Simulation summary

r²SCAN predicts that an In atom (bonded to 5 O; 3.42 Å from the defect) at an O vacancy holding one H (charge +1; as H on metal; the missing O was bonded to 1 Ga and 3 Zn; nearest metals Zn at 2.0 Å, Zn at 2.2 Å, Ga at 2.3 Å, Zn at 2.7 Å and Zn at 3.3 Å) in amorphous In-Ga-Zn oxide (In:Ga:Zn = 2:1:2) (remark: such values missed their lab check, which had only other elements; a learned potential made the glass) has a quadrupole coupling C_Q of ¹¹⁵In of 159 MHz and a field-gradient asymmetry η of 0.37.
DD-PBE0 on HSE06 geometries predicts that S on O's site next to Si on Hf's site in monoclinic HfO2 (space group P21/c) (charge +1, spin 1/2, on the O site with 4 Hf at a mean 2.20 Å, about C1 symmetry, nucleus: O with 3 Hf at 2.03 to 2.15 Å, 3.14 Å from the atom with the most spin) (remark: this charge is never the stable one) has an isotropic ¹⁷O hyperfine coupling a of -5.97 MHz, an axial ¹⁷O hyperfine coupling b (A∥ = a + 2b) of -3.96 MHz, a quadrupole coupling eQVzz/h of ¹⁷O of -0.62 MHz and a net spin on the atom (in its Voronoi cell) of 0.028 electrons.